First-principles data

monoclinic MgSiPAs (Cc) by DFT (PBEsol) -> incompressibility 69 GPa
tetragonal CsLiCdSe2 (I-4m2) by DFT (PBEsol) -> volume per atom 28 Å³/atom
cubic ZrRuFePb (F-43m), on the lattice of ZrRuFeSn by AM05 -> net spin moment 0.0 Bohr magnetons per atom
Si3C (P-3m1), +1% uniaxial strain along [11-20] by r2SCAN meta-GGA -> DOS near E_F (about ±0.2 eV) 0.148 states/eV per atom, energy difference ΔE with respect to the unstrained lattice 0.687 meV atom⁻¹, σ_uniaxial (tensile > 0) 1.683 GPa